First-principles data

Formula & Space group & Case & Functional & Calculated band gap [eV] & experiment \\
\hline
Al$_4$AsIn$_2$P$_5$ & P3m1, no. 156 & - & HSE06 & 1.8 & - \\
Br$_4$F$_4$Pb$_3$Sn & Cm, no. 8 & +1.6% [010] uniaxial strain, lateral dimensions fixed & rev-vdW-DF2 & 2.5 & - \\
Br$_2$O$_4$Sr & Ccce, no. 68 & - & LDA & 1.7 & - \\
AlB2-type CaSi2 & P6/mmm & at 5 GPa & r²SCAN & 0.0 & CaSi2 (Cc type, tetragonal) at ambient pressure: band gap = 0 eV (a metal, no gap) \\
scandium copper oxide Sc$_3$CuO$_6$ & P-1, no. 2 & under biaxial strain of +3% in the (010) plane, other dimensions fixed & mTASK & 1.1 & - \\
magnesium gold boride MgAu$_3$B & Amm2, no. 38 & with the lattice vectors of MgRh$_3$B & HSE06 & 0.0 & - \\
yttrium germanide Y$_5$Ge & C2/m, no. 12 & - & HSE06 & 0.0 & - \\
Hg2MnZnS2Se2 & P1 & +1.5% biaxial strain in the (001) plane & GW (G0W0 from r2SCAN) & 1.1 & - \\